Calculated properties

CCSD(T)//ωB97X-D3(BJ) run on gaseous HfF2(NH3), name: amminedifluorohafnium (remark: not checked against measurements; spin-contaminated) finished: vertical detachment energy of the anion (weakly bound fragments) = 1.36 eV